First-principles data

At the r²SCAN level, La2Pt2Mg in Immm shows a lowest optical phonon at the zone centre (negative if imaginary) of 73.78 cm⁻¹. At the PBEsol level, LiHf₂N₃ in P-3m1, #164 shows a volume of 11 Å³ per atom. According to r²SCAN, Li2In in I4/mmm (on the lattice of Mg2In) has a density of states within about 0.2 eV of the Fermi level of 0.326 states/eV per atom, a Drude plasma energy (mean over directions) of 6.534 eV, a Drude plasma energy (in the basal plane) of 7.066 eV, a Drude plasma energy (along c) of 5.312 eV, a resistivity times mean free path, ρλ (mean over directions) of 13.20 10⁻¹⁶ Ω m² and a resistivity times mean free path, ρλ (in the basal plane) of 11.62 10⁻¹⁶ Ω m². At the PBEsol level, CsZnP in P63/mmc shows an electron effective mass of 0.32 electron masses. According to r²SCAN, orthorhombic LaYO3 in Pnma (+1.2% biaxial strain in the (001) plane) has a volume of 15 Å³ per atom. According to GLLB-SC, Si₂Sb₂TeSe₅ in P1, #1 (under 1 GPa pressure) has a calculated band gap of 1.0 eV. According to GAM, YCd₂AsO₆ in R3, #146 (in the YCd₂SbO₆ lattice) has a calculated band gap of 1.6 eV. According to rVV10, Sn₂Ge₂STeSe₂ in Pm, #6 has a hole mass (harmonic mean over directions) of 0.511 m_e, a shear modulus (Hill average) of 13.48 GPa, a Young's modulus (Hill average) of 34.72 GPa, a highest zone-centre vibration of the computed cell of 232.6 cm⁻¹, an energy of mixing from Sn2Ge2SSe3 and Sn2Ge2STe3 in the Pm structure of 0.365 meV/atom and a Poisson's ratio (Hill average) of 0.288. At the rev-vdW-DF2 level, NaCl-type ZrS (remark: without LO-TO splitting) shows a highest zone-center phonon of 253 cm⁻¹. According to MACE-MPA-0 (machine-learned potential), ordered YGa₁.₅Al₁.₅ in Pmmm, #47 has a lowest optical phonon at the zone centre (negative if imaginary) of 66.22 cm⁻¹. According to r2SCAN+rVV10, HfZrPtSe₆ in P3m1, #156 (under biaxial strain of +1% in the (0001) plane) has an energy relative to the unstrained cell of 2.319 meV/atom and a mean in-plane stress, positive in tension of 1.525 GPa. According to r²SCAN, LaNiO4 in P-1 (+2% uniaxial strain along [001]) has a magnetic moment of 0.2 μB per atom. According to HSE06, CsZnAs in P6₃/mmc, #194 has a formation energy of -0.5 eV per atom. At the HSE12s level, WTi₂VC₄ in Pmm2, #25 (in the WMo₂VC₄ lattice) shows a density of states within about 0.2 eV of the Fermi level of 0.554 states/eV per atom. According to MACE-MPA-0 (machine-learned potential), CoAg7 in I4/mmm (on the lattice of CoPd7) (remark: without LO-TO splitting) has a highest zone-center phonon of 232 cm⁻¹. At the LAK level, AuPt₂ in P-3m1, #164 shows a volume of 17 Å³ per atom. At the r²SCAN level, LaCuAl₃ in I4mm, #107 (remark: without LO-TO splitting) shows a highest zone-center phonon of 329 cm⁻¹. At the SCAN level, MgYCu2Si2 in P-3m1 shows a formation energy of -0.5 eV per atom. At the r²SCAN level, AgCu₂Cl₄ in I-4, #82 (remark: without LO-TO splitting) shows a highest zone-center phonon of 272 cm⁻¹. According to r²SCAN, Ca₂ZnO₂I₂ in C2/m, #12 has a volume of 23 Å³ per atom. When V3Sn (cubic, Pm-3n) is measured, the formation enthalpy is -66.9 kJ/mol, or -0.173 eV/atom (298 K). At the AM05 level, V₃Sn in P4/mmm, #123 shows a formation energy of -0.1 eV per atom. According to HSE06, WRuCo₂ in P4/mmm, #123 has a bulk modulus of 325 GPa. According to MACE-MPA-0 (machine-learned potential), HfNbCGa in P6₃mc, #186 has an elastic constant C44 of 104.9 GPa, a Poisson's ratio (Hill average) of 0.259, a longitudinal speed of sound in a polycrystal of 5.293 km/s, a transverse speed of sound in a polycrystal of 3.018 km/s and an elastic Debye temperature of 399.6 K. At the r²SCAN level, MgCuAl in Imma, #74 (under 15 GPa pressure) shows a longest distance from Al to its first shell of neighbours of 2.492 Å and a change in volume of -11.85 %.